first intermediate of H2O2-mediated aqueous oxidation of the Al-P bond in Al(OH)2(H2O)-PH2, a cluster representing AlP, 3 further explicit waters, etchant at 1 mol/L, multistep oxidation; at this point: with the bond whole and no new group other than water on the metal by B3LYP-D4/C-PCM => Al-P distance (bond to the leaving group) 2.464 Å